When Ru substituting for Pb in alpha-PbO (space group P4/nmm) (1 in 16) is calculated with mBEEF (remark: doubtful: differences from other cells or methods may come from unequal k-meshes, smearings or other settings), the max. atomic spin moment ms is 1.616 μB. When the (110) surface of Ba-Sr-Mg compound Ba₅Sr₄Mg (space group #123) (film 9.2 angstroms in thickness) is calculated with DFT-r2SCAN, the average nearest-neighbor distance is 4.156 angstrom, the z_max − z_min of the slab's atomic positions is 6.608 angstrom and the minimum interatomic distance is 3.635 angstrom. We ran DFT-r2SCAN on a Pb dopant on a Sr site in SrH₂O₂ (space group #62) (1 of 8 replaced) and found that its substitution energy is 4.51 eV. When a Ge dopant on a P site in AuPSe₄ (space group #2) (1 of 6 replaced) is calculated with PET-OMat-S+D3(BJ) (machine-learned potential), the substitution energy is -0.16 eV. We ran DFT-r2SCAN on Ga₃BP₄ (space group #38) and found that its mean interatomic distance between boron and its 4 nearest neighbouring atoms is 2.097 angstrom. When the Nb-Fe compound Nb₈Fe (space group #69) is calculated with r²SCAN+rVV10, the computed bandgap is 0.00 eV. We ran DFT-HSE06 on the (112̄0) surface of MgCd₃STe₃ (space group #156) (film 4.5 angstroms in thickness) and found that its surface energy is 0.18 J/m2. When the (110) surface of Fe4CoPt2Ni (space group P4mm) (5.7 Å film) is calculated with DFT-r2SCAN, the magnetic moment per atom is 1.98 μB/atom. We ran PET-MAD-S 1.6 (machine-learned potential) on a neutral Al antisite on the Ti site in Sc-Ti-Al compound ScTi₂Al₄ (space group #139) (supercell size: 28 atoms, reference: pure elements) and found that its formation energy E_f is 0.49 eV. When Ge substituting for P in Mg2BiPO6 (space group Cmcm) (1 in 4) is calculated with DD-r²SCANH (remark: doubtful), the computed maximum gap around the Fermi energy is 3.763 eV. When F substituting for O (site 2 of 4) in TeSO4 (space group Cc) (1 in 16) is calculated with DFT-HSE06, the a-axis lattice constant is 8.109 angstrom, the b is 12.51 angstrom, the unit cell dimension c is 4.524 angstrom, the mean distance between the dopant and the closest atom is 1.894 angstrom and the relative change in mean atomic volume is 3.874 %. We ran DFT-PBEsol on a (100)-oriented film of iron iridium boride (FeIrB) (thickness: approx. 8 Å, indexing: ordered cell, substitution: Ru for outermost Fe) and found that its magnetic moment per atom is 0.71 μB/atom. We ran HSE12s on a (112̄0)-oriented film of Ti-Ag-In compound TiAgIn (~9 Å thick) and found that its workfunction is 4.52 eV. We ran DFT (LDA) on tantalum niobium tin telluride (TaNbSnTe₆) (space group #8) and found that its computed bandgap is 0.00 eV. We ran DFT-r2SCAN on FePdPt3 (space group Cm) and found that its Poisson's ratio from the Hill-averaged bulk and shear moduli is 0.358, its aggregate compressional wave velocity VP is 4.404 km s⁻¹, its aggregate shear-wave velocity VS is 2.070 km s⁻¹ and its Debye temperature from elastic constants is 282.8 K. When Si substituting for P (site 2 of 2) in Ga6P5As (space group P31m) (1 in 15) is calculated with DFT-r2SCAN (remark: doubtful), the substitution energy is 1.93 eV. When a Hg dopant on a Tl site in Tl₃CO₃F (space group #176) (1 of 12 replaced) is calculated with WC (remark: doubtful), the net magnetic moment of the simulation cell (spin only) is 0.497 μB and the max. atomic spin moment ms is 0.124 μB. When the (110) surface of ZrPdAg (space group I4mm) (9.8 Å film) is calculated with DFT-HSE06, the density of states N(E) averaged over approximately EF ± 0.2 eV is 0.458 states/eV per atom. We ran DFT-r2SCAN on a Si dopant on a C site in lanthanum ruthenium zinc carbide (LaRu₂Zn₂C) (space group #123) (1 of 4 replaced) and found that its density of states N(E) averaged over approximately EF ± 0.4 eV is 0.422 states/eV per atom. We ran WC on the (112̄0) surface of Y₂SSeH₂ (space group #164) (film 9.4 angstroms in thickness) (remark: doubtful: it includes the strain energy of another functional's geometry) and found that its surface energy is 1.17 J/m2. We ran DFT-HSE06 on the (100) surface of Pd3InSn (space group C2/m) (9.7 Å film) (remark: doubtful: it includes the strain energy of another functional's geometry) and found that its surface energy is 0.89 J/m2. When Ga substituting for Au in Rh2AuIn (space group P4/mmm) (25% Ga) is calculated with TASK, the density of states N(E) averaged over approximately EF ± 0.4 eV is 0.683 states/eV per atom. When a Ta dopant on a Sc site (13-fold site) in scandium germanide (Sc₃Ge₂) (space group #148) (1 of 18 replaced) is calculated with DFT-PBEsol, the substitution energy is 1.14 eV. We ran rVV10 on a Mo dopant on a Sn site in tetragonal SnO (1 of 16 replaced) and found that its density of states N(E) averaged over approximately EF ± 0.4 eV is 0.142 states/eV per atom, its spin polarisation near the Fermi level is 65.27 % and its net magnetic moment of the simulation cell (spin only) is 3.914 μB. We ran r²SCAN+rVV10 on Sc2NiAs (space group Amm2) and found that its volume per atom is 17.5 Å3/atom. We ran r²SCAN+D3(BJ)-ATM on the (112̄0) surface of Sr₂YSbO₆ (space group #148) (film 8.8 angstroms in thickness) and found that its ionization energy is 5.91 eV. We ran DFT (LDA) on cesium potassium magnesium arsenide (CsKMg₂As₂) (space group #99) and found that its directionally averaged hole effective mass (harmonic mean) is 0.590 m₀. We ran HISS on manganese iron tin fluoride (Mn₃FeSn₂F₁₂) (space group #5) and found that its max. atomic spin moment ms is 4.463 μB. We ran LAK on a neutral Hf vacancy in Ca3Hf2ZrAs6 (space group C2/m) (36-atom cell, from the pure elements) (remark: doubtful: it includes the strain energy of another functional's geometry) and found that its formation energy E_f is 5.84 eV. When V substituting for Ti in TiCu5 (space group F-43m) (1 in 4) is calculated with DFT-r2SCAN, the spin polarisation near the Fermi level is 3.94 % and the max. atomic spin moment ms is 2.318 μB. When the (110) surface of Hf5Rh4Cu (space group P4/mmm) (6.9 Å film) is calculated with DFT-HSE06, the computed bandgap is 0.00 eV. When a neutral In-on-Au antisite (next to 1 Bi, 6 In and 1 Sn) in Au2In2SnBi (space group R3m) (24-atom cell, from the pure elements) is calculated with DFT-HSE06 (remark: doubtful: it includes the strain energy of another functional's geometry), the formation energy E_f is 1.18 eV.